Computed values

Crystal; System; Theory; Remark; Result
α-cristobalite SiO2(101) with 4.9 single silanols per nm²; "reaction O-AlEt(OH)* + H2O → O-Al(OH)2* + C2H6 (co-reactant's ligand exchange; following O-H* + AlEt3 → O-AlEt2* + C2H6 and then O-AlEt2* + H2O → O-AlEt(OH)* + C2H6; the grafted Al is bonded to one O and one OH of the surface), 1.63 nm² cell"; transition-state theory on r²SCAN+rVV10; this method missed its lab check on barriers; "log10 of the number of barrier crossings per second per free site from the gas at 1 Torr and 300 °C 0.6; log10 of the number of barrier crossings per second per free site from the gas at 1 Torr and 400 °C 0.8; log_10 k(100 °C) for barrier crossing by the adsorbed reactant (k in s⁻¹) -3.2; log_10 k(200 °C) for barrier crossing by the adsorbed reactant (k in s⁻¹) 0.2; log_10 k(300 °C) for barrier crossing by the adsorbed reactant (k in s⁻¹) 2.3; log_10 k(400 °C) for barrier crossing by the adsorbed reactant (k in s⁻¹) 3.9"
H-covered 4H-SiC(11-20); "reaction NH3(g) + H* → NH2* + H2(g) (exchange with a surface group; the two bonds swap partners) at a surface Si atom, 1.07 nm² cell"; transition-state theory on HSE06-D3(BJ)//r²SCAN+rVV10 with a ωB97M-V cluster correction; not checked against measurements; "log10 of the number of barrier crossings per second per free site from the gas at 1 Torr and 1100 °C -5.0; log10 of the number of barrier crossings per second per free site from the gas at 1 Torr and 1350 °C -3.6; log10 of the number of barrier crossings per second per free site from the gas at 1 Torr and 1600 °C -2.6"
amorphous InGaZnO4 with 6.9 OH per nm²; "reaction O-SnBr3* + H2O → O-SnBr2(OH)* + HBr (co-reactant's ligand exchange; following O-H* + SnBr4 → O-SnBr3* + HBr; the grafted Sn is bonded to three O of the surface), 1.16 nm² cell"; transition-state theory on rev-vdW-DF2//r²SCAN+rVV10; "r2SCAN+rVV10 missed its lab check on barriers; a lower path may exist; one patch of a glass that a learned potential made; other bonds change too; the barrier may be largely the molecule's release from another site; the products lie above the transition state; the saddle may be that of another motion"; "log10 of the number of barrier crossings per second per free site from the gas at 1 Torr, 200 °C -1.8; log10 of the number of barrier crossings per second per free site from the gas at 1 Torr, 300 °C -1.0; log10 of the number of barrier crossings per second per free site from the gas at 1 Torr, 400 °C -0.4; base-10 logarithm of the rate constant (s⁻¹) at 100 °C, with the adsorbed state as the initial state -4.3; base-10 logarithm of the rate constant (s⁻¹) at 200 °C, with the adsorbed state as the initial state -0.5; base-10 logarithm of the rate constant (s⁻¹) at 300 °C, with the adsorbed state as the initial state 1.9"
hydroxylated monoclinic HfO2(-111), with 2.3 terminal OH and 2.3 bridging OH per nm²; "reaction O-SiH2(NHtBu)* + H2O → O-SiH2(OH)* + tBuNH2 (co-reactant's ligand exchange; following O-H* + SiH2(NHtBu)2 → O-SiH2(NHtBu)* + tBuNH2; the grafted Si is bonded to two O of the surface), 1.31 nm² cell"; transition-state theory on rev-vdW-DF2//r²SCAN+rVV10; "r2SCAN+rVV10 missed its lab check on barriers; a higher saddle may lie on the way; the barrier may be largely the molecule's release from another site"; "log10 of the number of barrier crossings per second per free site from the gas at 1 Torr, 300 °C -4.5; log10 of the number of barrier crossings per second per free site from the gas at 1 Torr, 400 °C -3.5; base-10 logarithm of the rate constant (s⁻¹) at 100 °C, with the adsorbed state as the initial state -12.2; base-10 logarithm of the rate constant (s⁻¹) at 200 °C, with the adsorbed state as the initial state -6.8; base-10 logarithm of the rate constant (s⁻¹) at 300 °C, with the adsorbed state as the initial state -3.3; base-10 logarithm of the rate constant (s⁻¹) at 400 °C, with the adsorbed state as the initial state -0.9"
bare GaAs(110) surface; "reaction PH3(g) → PH2* + H* (dissociative adsorption; PH2 goes to the Al atom and H to the As atom) at two bonded surface atoms (bare Al and bare As), surface cell area 1.35 nm²"; transition-state theory on ωB97M-V//r²SCAN+rVV10; r2SCAN+rVV10 missed its lab check on barriers; "log10 of the number of barrier crossings per second per free site from the gas at 1 Torr, 400 °C -2.9; log10 of the number of barrier crossings per second per free site from the gas at 1 Torr, 550 °C -1.9; log10 of the number of barrier crossings per second per free site from the gas at 1 Torr, 700 °C -1.1; base-10 logarithm of the rate constant (s⁻¹) at 400 °C, with the adsorbed state as the initial state 0.8; base-10 logarithm of the rate constant (s⁻¹) at 550 °C, with the adsorbed state as the initial state 2.9; base-10 logarithm of the rate constant (s⁻¹) at 700 °C, with the adsorbed state as the initial state 4.4"
β-ZrF4(100) with one added ZrF4 unit; "ligand transfer F* + AlCl(CH3)2 → Cl* + AlF(CH3)2, which hands Cl to the added Zr atom (originally bonded to 6 F; already with 2 Cl in place of as many F), 1.54 nm² cell"; transition-state theory on HSE06-D3(BJ)//r²SCAN+rVV10; "r2SCAN+rVV10 missed its lab check on barriers; a higher saddle may lie on the way; a lower path may exist; the barrier may be largely the molecule's release from another site; the products lie above the transition state"; "common logarithm of the reaction frequency per free site in s⁻¹ at 350 °C, gas supplied at 1 Torr 2.9; base-10 logarithm of the forward rate constant in s⁻¹ at 150 °C, with the adsorbed state as the initial state -1.3; base-10 logarithm of the forward rate constant in s⁻¹ at 250 °C, with the adsorbed state as the initial state 1.3; base-10 logarithm of the forward rate constant in s⁻¹ at 350 °C, with the adsorbed state as the initial state 3.1"
clean AlAs(001)-c(4×4)β; reaction AsH3(g) → AsH2* + H* (dissociative adsorption) at the two atoms of one dimer (bare As and bare As), the dimer is the middle one of its block, 1.28 nm² cell; transition-state theory on rev-vdW-DF2//r²SCAN+rVV10; r2SCAN+rVV10 missed its lab check on barriers; "log10 of the number of barrier crossings per second per free site from the gas at 1 Torr and 400 °C -6.5; log10 of the number of barrier crossings per second per free site from the gas at 1 Torr and 550 °C -4.6; log10 of the number of barrier crossings per second per free site from the gas at 1 Torr and 700 °C -3.3; log_10 k(400 °C) for barrier crossing by the adsorbed reactant (k in s⁻¹) 1.3; log_10 k(550 °C) for barrier crossing by the adsorbed reactant (k in s⁻¹) 3.3"
bare bixbyite Y2O3(111); ligand transfer O* + SO2Cl2 → O-SO2Cl* + Cl*, which hands Cl to a top Y atom (originally bonded to 5 O), 1.94 nm² cell; transition-state theory on RPBE//r²SCAN+rVV10; "not checked against measurements; a barrierless path may exist; a higher saddle may lie on the way; the saddle covers only a later part of the step"; common logarithm of the reaction frequency per free site in s⁻¹ at 350 °C, gas supplied at 1 Torr -4.1
fluorinated α-Al2O3 (0001) surface with an F coverage of 15.3 nm⁻²; ligand transfer F* + TaCl5 → Cl* + TaFCl4, which hands Cl to a top Al atom (originally bonded to 3 O and 3 F), surface unit cell of 1.37 nm²; transition-state theory on HSE06-D3(BJ)//r²SCAN+rVV10; "r2SCAN+rVV10 missed its lab check on barriers; a lower path may exist; a surface atom is also pulled from its site; the products lie above the transition state"; "common logarithm of the reaction frequency per free site in s⁻¹ at 150 °C, gas supplied at 1 Torr -21.6; common logarithm of the reaction frequency per free site in s⁻¹ at 250 °C, gas supplied at 1 Torr -17.3; common logarithm of the reaction frequency per free site in s⁻¹ at 350 °C, gas supplied at 1 Torr -14.3; base-10 logarithm of the forward rate constant in s⁻¹ at 150 °C, with the adsorbed state as the initial state -15.5; base-10 logarithm of the forward rate constant in s⁻¹ at 250 °C, with the adsorbed state as the initial state -10.1; base-10 logarithm of the forward rate constant in s⁻¹ at 350 °C, with the adsorbed state as the initial state -6.4"
H-covered Si(110) surface, apart from the reacting sites; "reaction C2H2(g) → C2H2* (addition to dangling bonds; one C atom bonds to each site) at two top atoms that face each other across a trough (bare Si and bare Si), surface cell area 1.25 nm²"; transition-state theory on rev-vdW-DF2//r²SCAN+rVV10; r2SCAN+rVV10 missed its lab check on barriers; "log10 of the number of barrier crossings per second per free site from the gas at 1 Torr, 400 °C 4.7; log10 of the number of barrier crossings per second per free site from the gas at 1 Torr, 600 °C 4.7; log10 of the number of barrier crossings per second per free site from the gas at 1 Torr, 800 °C 4.7; log10 of the number of barrier crossings per second per free site from the gas at 1 Torr, 1000 °C 4.7"
WO3(001) (monoclinic phase, bare surface); etch step SOCl2(g) → 2 Cl (each on 1 W) + SO (on 1 O) (SOCl2 breaking its S-Cl bond), surface unit cell of 1.08 nm²; transition-state theory on r²SCAN+rVV10; not checked against measurements; "common logarithm of the reaction frequency per free site in s⁻¹ at 25 °C, gas supplied at 1 Torr 0.6; common logarithm of the reaction frequency per free site in s⁻¹ at 250 °C, gas supplied at 1 Torr 0.3; common logarithm of the reaction frequency per free site in s⁻¹ at 600 °C, gas supplied at 1 Torr 0.4; base-10 logarithm of the forward rate constant in s⁻¹ at 25 °C, with the adsorbed state as the initial state 2.2; base-10 logarithm of the forward rate constant in s⁻¹ at 250 °C, with the adsorbed state as the initial state 6.3; base-10 logarithm of the forward rate constant in s⁻¹ at 600 °C, with the adsorbed state as the initial state 8.5"
α-AlF3(01-12) (CN = 5 site); ligand transfer F* + SiBr4 → Br* + SiFBr3, which hands Br to a top Al atom (originally bonded to 5 F), surface unit cell of 1.92 nm²; transition-state theory on HSE06-D3(BJ)//r²SCAN+rVV10; "r2SCAN+rVV10 missed its lab check on barriers; the products lie above the transition state"; "common logarithm of the reaction frequency per free site in s⁻¹ at 150 °C, gas supplied at 1 Torr 3.8; common logarithm of the reaction frequency per free site in s⁻¹ at 250 °C, gas supplied at 1 Torr 3.1; common logarithm of the reaction frequency per free site in s⁻¹ at 350 °C, gas supplied at 1 Torr 2.6; base-10 logarithm of the forward rate constant in s⁻¹ at 150 °C, with the adsorbed state as the initial state 9.6; base-10 logarithm of the forward rate constant in s⁻¹ at 250 °C, with the adsorbed state as the initial state 10.2; base-10 logarithm of the forward rate constant in s⁻¹ at 350 °C, with the adsorbed state as the initial state 10.6"
H-covered Ge(001)-2×1; "reaction SnH4(g) + H* → SnH3* + H2(g) (exchange with a surface group; the two bonds swap partners) at a surface Sn atom next to Ge, 2.56 nm² cell"; transition-state theory on ωB97M-V//r²SCAN+rVV10 with a CCSD(T) cluster correction; not checked against measurements; "log10 of the number of barrier crossings per second per free site from the gas at 1 Torr, 300 °C -9.8; log10 of the number of barrier crossings per second per free site from the gas at 1 Torr, 400 °C -7.9; log10 of the number of barrier crossings per second per free site from the gas at 1 Torr, 500 °C -6.5; base-10 logarithm of the rate constant (s⁻¹) at 300 °C, with the adsorbed state as the initial state -2.5; base-10 logarithm of the rate constant (s⁻¹) at 400 °C, with the adsorbed state as the initial state -0.3; base-10 logarithm of the rate constant (s⁻¹) at 500 °C, with the adsorbed state as the initial state 1.3"
clean InP(001)-2×4 with mixed dimers; "reaction NH3(g) → NH2* + H* (dissociative adsorption; NH2 goes to the In atom and H to the P atom) at the two atoms of one dimer (bare In and bare P), 2.77 nm² cell"; transition-state theory on RPBE//r²SCAN+rVV10; r2SCAN+rVV10 missed its lab check on barriers; "log10 of the number of barrier crossings per second per free site from the gas at 1 Torr and 400 °C -3.5; log10 of the number of barrier crossings per second per free site from the gas at 1 Torr and 550 °C -2.3; log10 of the number of barrier crossings per second per free site from the gas at 1 Torr and 700 °C -1.4; log_10 k(400 °C) for barrier crossing by the adsorbed reactant (k in s⁻¹) 3.3; log_10 k(550 °C) for barrier crossing by the adsorbed reactant (k in s⁻¹) 4.9; log_10 k(700 °C) for barrier crossing by the adsorbed reactant (k in s⁻¹) 6.0"
otherwise Cl-terminated Ge(001)-(2×1); reaction SiH3CH3(g) → SiH3* + CH3* (dissociative adsorption) at the two atoms of one dimer (bare Ge and bare Ge), surface cell area 2.56 nm²; transition-state theory on rev-vdW-DF2//r²SCAN+rVV10; "r2SCAN+rVV10 missed its lab check on barriers; a higher saddle may lie on the way"; "log10 of the number of barrier crossings per second per free site from the gas at 1 Torr, 300 °C -7.2; log10 of the number of barrier crossings per second per free site from the gas at 1 Torr, 400 °C -6.0; log10 of the number of barrier crossings per second per free site from the gas at 1 Torr, 500 °C -5.0; base-10 logarithm of the rate constant (s⁻¹) at 300 °C, with the adsorbed state as the initial state -3.0; base-10 logarithm of the rate constant (s⁻¹) at 400 °C, with the adsorbed state as the initial state -0.8; base-10 logarithm of the rate constant (s⁻¹) at 500 °C, with the adsorbed state as the initial state 0.9"
hydroxylated wurtzite ZnO(0001), with 5.6 bridging OH per nm²; "reaction O-Ga(NMe2)2* + H2O → O-Ga(NMe2)(OH)* + HNMe2 (co-reactant's ligand exchange; following O-H* + Ga(NMe2)3 → O-Ga(NMe2)2* + HNMe2; the grafted Ga is bonded to one O and one OH of the surface), 1.08 nm² cell"; transition-state theory on RPBE//r²SCAN+rVV10; "r2SCAN+rVV10 missed its lab check on barriers; a higher saddle may lie on the way; a lower path may exist; the barrier may be largely the molecule's release from another site; the polar slab has an unscreened field"; "log10 of the number of barrier crossings per second per free site from the gas at 1 Torr, 300 °C -1.7; log10 of the number of barrier crossings per second per free site from the gas at 1 Torr, 400 °C -1.1; base-10 logarithm of the rate constant (s⁻¹) at 100 °C, with the adsorbed state as the initial state -0.2; base-10 logarithm of the rate constant (s⁻¹) at 200 °C, with the adsorbed state as the initial state 2.7; base-10 logarithm of the rate constant (s⁻¹) at 300 °C, with the adsorbed state as the initial state 4.6; base-10 logarithm of the rate constant (s⁻¹) at 400 °C, with the adsorbed state as the initial state 5.9"